Calculated properties

formula & case & method & remark & log10[k$_{des}$(product) (s⁻¹)] at 250 °C \\
\hline
amorphous SiO2 with 4.1 OH per nm² & reaction O-H* + Ru(EtCp)2 → O-Ru(EtCp)* + EtCpH (Ru(EtCp)2 = bis(ethylcyclopentadienyl)ruthenium) at a full inhibitor layer of 1,2,4-triazole (bound by triazole + OH* → C2H2N3* + H2O; 3.4 per nm²), less one molecule per cell,, 1.45 nm² cell, gas at 10 Pa & transition-state theory on ωB97M-V//r2SCAN+rVV10 & not checked against measurements; one patch of a glass that a learned potential made; the slab has a lower form; with estimated vibrations & 9.5 \\